| formula | symmetry | theory | volume per atom [Å3/atom] |
|---|---|---|---|
| Li2Cd | P6_222 | DFT (r2SCAN) | 18 |
| Tl3VSe4 | I-43m | DFT (r2SCAN) | 30 |
| Mg5Al7O16 | P2/m | DFT (r2SCAN) | 10 |
| ScV5C6 | C2/m | DFT (r2SCAN) | 9 |
| ReAsSe | Pmn21 | r2SCAN+rVV10 | 18 |
| Cs3In2Sb3 | Cmcm | r2SCAN+rVV10 | 44 |
| Nb7Si2N10 | P6_3/mmc | DFT (r2SCAN) | 11 |
| Tl2AlTi(AsO4)3 | P2_13 | DFT (r2SCAN) | 14 |
| PbTe2 | Pa-3 | DFT (r2SCAN) | 39 |
| CAsOF7 | Cm | rev-vdW-DF2 | 14 |
| ordered Hg0.5Cd1.5InAsS2 | P1 | hybrid DFT (HSE06) | 27 |
| Cu7S3Cl4 | I-4m2 | DFT (r2SCAN) | 19 |
| BiCuS | P1 | DFT (r2SCAN) | 24 |
| Cu2Ta4O11 | C222_1 | r2SCAN+U | 12 |
| ZnTi2N3 | C2/m | DFT (r2SCAN) | 10 |
| Mg6Cu2Zn | Immm | DFT (r2SCAN) | 19 |
| TiGeO3 | R3m | r2SCAN+rVV10 | 12 |
| TiSiTe | P4/nmm | optB86b-vdW | 20 |
| orthorhombic MgSiN2 | - | r2SCAN+rVV10 | 11 |
| NiPt2Se3 | P4_2/mbc | DFT (r2SCAN) | 19 |
| ZnBeS2 | Pna2_1 | DFT (r2SCAN) | 17 |
| Rh2Si | P-62m | DFT (r2SCAN) | 13 |
| Cd3Te2S | P3m1 | r2SCAN+rVV10 | 31 |
| BaNb2Te4 | Pbcm | hybrid DFT (HSE06) | 31 |